Calculated properties

We ran r2SCAN on Sr3V2O8 (R-3m) and found that its crystallographic density Dx is 4.48 g/cm^3, its ΔE vs. competing phases is -90 meV/atom and its cohesive energy Ec is 6.01 eV per atom.
When tetragonal Li₂Rh₂Pt₂GeSi (P4̄m2) is calculated with r2SCAN, the crystallographic density Dx is 11.60 g/cm^3, the ΔE vs. competing phases is 9 meV/atom, the cohesive energy Ec is 4.98 eV per atom and the DOS at EF is 0.26 per eV per atom.
We ran r2SCAN+rVV10 on tetragonal CsPa₆Te₂ (I4/mmm) and found that its crystallographic density Dx is 11.75 g/cm^3, its ΔE vs. competing phases is 118 meV/atom, its cohesive energy Ec is 5.64 eV per atom and its DOS at EF is 1.44 per eV per atom.
We ran r2SCAN on monoclinic HfAs₂O₇ (P2₁) and found that its crystallographic density Dx is 4.52 g/cm^3, its ΔE vs. competing phases is 9 meV/atom and its cohesive energy Ec is 5.27 eV per atom.
We ran r2SCAN on orthorhombic Cr₂GeO₆ (Pnma) and found that its crystallographic density Dx is 4.81 g/cm^3, its ΔE vs. competing phases is 65 meV/atom and its cohesive energy Ec is 5.10 eV per atom.
When monoclinic Ti₅Al₇ (C2/m) is calculated with r2SCAN, the crystallographic density Dx is 3.72 g/cm^3, the ΔE vs. competing phases is 19 meV/atom, the cohesive energy Ec is 4.49 eV per atom and the DOS at EF is 0.62 per eV per atom.
When triclinic NbAsO₅ (P1̄) is calculated with r2SCAN, the crystallographic density Dx is 5.56 g/cm^3, the ΔE vs. competing phases is 90 meV/atom and the cohesive energy Ec is 5.38 eV per atom.
When monoclinic OsSiS (P2₁/c) is calculated with r2SCAN+rVV10, the crystallographic density Dx is 9.11 g/cm^3, the ΔE vs. competing phases is 146 meV/atom and the cohesive energy Ec is 5.86 eV per atom.